Computed values

amorphous InGaZnO4 of low density (5.53 g/cm³), O atom (bonded to 1 Ga and 2 Zn; 3.39 Å from the defect) at an O vacancy (charge 0; the missing O was bonded to 2 In and 1 Ga; nearest metals Ga at 1.8 Å, In at 1.8 Å, In at 2.7 Å, Ga at 2.9 Å and Zn at 3.3 Å) | LAK on r²SCAN geometries (remark: such values missed their lab check; a learned potential made the glass) | NQCC C_Q for ¹⁷O: 4.29 MHz
amorphous mixed oxide of indium, gallium and zinc in the atomic proportions 1:3:2, O atom (bonded to 1 In, 1 Ga and 3 Zn; 3.44 Å from the defect) at interstitial H (charge +1; as a hydroxyl; nearest metals Ga at 2.4 Å, Zn at 2.6 Å, In at 2.6 Å, Ga at 2.7 Å and Zn at 2.9 Å) | HSE06 on r²SCAN geometries (remark: such values missed their lab check; a learned potential made the glass) | NQCC C_Q for ¹⁷O: 1.87 MHz
amorphous oxide of In and Ga in the atomic ratio 3:1, O atom (bonded to 3 In and 1 Ga; to 2 In and 1 Ga without the defect; 3.61 Å from the defect) at interstitial H (charge -1; as H on metal; nearest metals In at 1.7 Å, Ga at 2.3 Å, In at 3.0 Å, Ga at 3.2 Å and Ga at 3.2 Å) | LAK on r²SCAN geometries (remark: such values missed their lab check; a learned potential made the glass; the structure isn't a minimum in HSE06; usually not the lowest form at this charge; includes a lasting rearrangement of the glass) | NQCC C_Q for ¹⁷O: -2.89 MHz